Computed values

Ti$_2$AlN contact on BeTe(110)
functional: r2SCAN with HSE06 band edges
remark: this method failed a lab check: a barrier's change between two contacts on one III–V crystal; this method failed a lab check: a barrier's change between two nitrides or other such compounds on Si or Ge
Schottky barrier Φ$_n$: 1.69 eV
Schottky barrier Φ$_p$: 0.716 eV

NaCl(100) (Fm$\bar{3}$m) on ScVO$_4$(101) (I4$_1$/amd)
functional: r2SCAN+rVV10 with HSE06 band edges
valence band offset (NaCl relative to ScVO$_4$): -0.177 eV
conduction band offset (NaCl relative to ScVO$_4$): 2.37 eV

NaI(110) (Fm$\bar{3}$m) on RbLaO$_2$(10$\bar{1}$4) (R$\bar{3}$m)
functional: r2SCAN+rVV10 with HSE06 band edges
valence band offset (NaI relative to RbLaO$_2$): -0.922 eV
conduction band offset (NaI relative to RbLaO$_2$): -1.20 eV

Zr-Ru compound Zr$_3$Ru (space group #123), (110) facet
functional: DFT-r2SCAN
work function φ: 3.90 eV